Compound  Case  Functional  Remark  CQ(³³S) [MHz]  N↑ − N↓ in the atom's Voronoi cell [electrons]
baddeleyite-type hafnia  sulfur replacing oxygen paired with lanthanum replacing hafnium (SO–LaHf), charge 0, spin 1/2, on the O site with 3 Hf at a mean 2.08 Å, about C1 symmetry, nucleus: S with 2 O at 2.32 to 2.55 Å, 3 Hf at 2.45 to 2.74 Å and 1 La at 2.94 Å, part of the defect and with the most spin  DD-PBE0 on HSE06 geometries  this charge is never the stable one  -30.2  0.545